First-principles data

the P4_12_12 Ti5Si4(100)/F-43m AlSb(110) interface was studied in r²SCAN+rVV10, where its shortest interatomic distance across the interface equals 2.50 Å and its interface dipole potential equals -0.852 eV.
the R-3m PtCoO2(0001)/Ama2 Sr2GeSe4(010) interface was studied in r²SCAN+rVV10, where its shortest interatomic distance across the interface equals 2.34 Å and its interface dipole potential equals 2.62 eV.
the I4/mmm Pt2Si(101)/F-43m AlP(110) interface was studied in r²SCAN+rVV10, where its shortest interatomic distance across the interface equals 2.32 Å and its interface dipole potential equals 0.0842 eV.
the C2/m NbAs2(10-1)/I-42m Cu2CdGeSe4(103) interface was studied in r²SCAN+rVV10, where its shortest interatomic distance across the interface equals 2.38 Å and its interface dipole potential equals -0.107 eV.
Within r²SCAN+rVV10, Fm-3m TiN(100) on F-43m NbFeSb(100) is found to have a shortest interatomic distance across the interface of 1.84 Å and an interface dipole potential of -0.961 eV.
the Fm-3m Al(100)/Cmcm Ta3N5(023) interface was studied in r²SCAN+rVV10, where its shortest interatomic distance across the interface equals 1.82 Å and its interface dipole potential equals -0.322 eV.
the C2/m NbAs2(001)/Ia-3 Mg3P2(110) interface was studied in r²SCAN+rVV10, where its shortest interatomic distance across the interface equals 2.44 Å and its interface dipole potential equals 0.0523 eV.
the Fm-3m Al(111)/Fd-3m LaPt2(111) interface was studied in r²SCAN+rVV10, where its shortest interatomic distance across the interface equals 2.49 Å.
Within r²SCAN+rVV10, Im-3m Cs(100) on P4/nmm LaCuOS(001) is found to have a shortest interatomic distance across the interface of 3.25 Å and an interface dipole potential of -1.34 eV.
Within r²SCAN+rVV10, the Fd-3m C(110)/Pa-3 MgTe2(110) interface, fit 2 is found to have a shortest interatomic distance across the interface of 2.20 Å.
Within r²SCAN+rVV10, the P6_3/mmc Sr(0001)/F-43m GaP(110) interface is found to have a shortest interatomic distance across the interface of 2.91 Å and an interface dipole potential of -2.00 eV.
Within r²SCAN+rVV10, Fm-3m Ag(100) on P63/mmc YSF(0001), fit 4 is found to have a shortest interatomic distance across the interface of 2.53 Å and an interface dipole potential of -0.251 eV.
Within r²SCAN+rVV10, the Cmcm Hf3AlN(001)/I4_1/amd Mo2N(101) interface is found to have a shortest interatomic distance across the interface of 2.01 Å and a contact potential difference Φ(Hf3AlN) − Φ(Mo2N) of -0.0469 eV.
Within r²SCAN+rVV10, the I4/mcm Hf2Si(211)/R-3m TlBiTe2(10-14) interface is found to have a shortest interatomic distance across the interface of 2.75 Å and an interface dipole potential of -0.129 eV.
the P-3m1 PtSe2(0001)/Fm-3m PbTe(100) interface was studied in r²SCAN+rVV10, where its shortest interatomic distance across the interface equals 3.39 Å and its interface dipole potential equals 0.480 eV.
Within r²SCAN+rVV10, the I4/mmm In(101)/Pnma BeAl2O4(100) interface, fit 3 is found to have a shortest interatomic distance across the interface of 2.34 Å and an interface dipole potential of 0.553 eV.
Within r²SCAN+rVV10, the P4_2/mnm TaO2(100)/Pbam Ca2SnO4(010) interface is found to have a shortest interatomic distance across the interface of 1.93 Å and an interface dipole potential of 2.73 eV.
Within r²SCAN+rVV10, the P6_3/mmc Be(0001)/P-4m2 CdZnTe2(100) [zincblende (110)] interface is found to have a shortest interatomic distance across the interface of 2.19 Å and an interface dipole potential of 1.26 eV.
Within r²SCAN+rVV10, the P6_222 NbSi2(10-10)/P4/nmm CaHCl(001) interface is found to have a shortest interatomic distance across the interface of 2.63 Å and an interface dipole potential of 0.151 eV.
Within r²SCAN+rVV10, Im-3m W(100) on Pmn21 Cu2CdSiS4(110) is found to have a shortest interatomic distance across the interface of 2.38 Å and an interface dipole potential of -0.00131 eV.
Within r²SCAN+rVV10, I4/mmm MoSi2(110) on C2/c BiO2(111) is found to have a shortest interatomic distance across the interface of 1.64 Å and an interface dipole potential of -2.03 eV.
the Im-3m Fe(110)/P-4m2 AlGaAs2(100) [zincblende (110)] interface was studied in r²SCAN+rVV10, where its shortest interatomic distance across the interface equals 2.43 Å and its interface dipole potential equals 0.655 eV.
the Pm-3m MgAu(100)/Cmce LaOS(111) interface was studied in r²SCAN+rVV10, where its shortest interatomic distance across the interface equals 1.92 Å and its interface dipole potential equals 1.27 eV.
Within r²SCAN+rVV10, the Fm-3m Al(111)/R3c Ag3AsSe3(11-20) interface is found to have a shortest interatomic distance across the interface of 2.53 Å and an interface dipole potential of -0.557 eV.